First-principles data

Task: estimate the DFT (r2SCAN) result for Lu3Ru (Pnma).
Answer: magnetic moment per atom 0.0 μB/atom

Q: What does DFT (r2SCAN) give for Ta4MoC4 (#87)?
A: The magnetic moment per atom is 0.0 μB/atom.

Task: estimate the hybrid DFT (HSE06) result for AgZn2GaSe4 (#121).
Answer: magnetic moment per atom 0.0 μB/atom

Task: estimate the DFT (r2SCAN) result for RhPdSb (#129).
Answer: magnetic moment per atom 0.0 μB/atom

Q: What does DFT (r2SCAN) give for Rh2Cd5 (#55)?
A: The magnetic moment per atom is 0.0 μB/atom.

Q: What does HSEsol give for CaNbO4 (#14)?
A: The magnetic moment per atom is 0.0 μB/atom.

Q: What does r2SCAN+rVV10 give for LaGdO2 (#166)?
A: The magnetic moment per atom is 0.0 μB/atom.

Task: estimate the DFT (r2SCAN) result for TiMnPt2 (P4/mmm).
Answer: magnetic moment per atom 0.7 μB/atom

Task: estimate the DFT (r2SCAN) result for LiBeP (#129).
Answer: magnetic moment per atom 0.0 μB/atom

Task: estimate the DFT (r2SCAN) result for Rb2NaAu7 (#65).
Answer: magnetic moment per atom 0.0 μB/atom

Q: What does DFT (r2SCAN) give for AlB2-type magnesium diboride?
A: The magnetic moment per atom is 0.0 μB/atom.

Task: estimate the DFT (r2SCAN) result for LiMn4N4 (#87).
Answer: magnetic moment per atom 0.0 μB/atom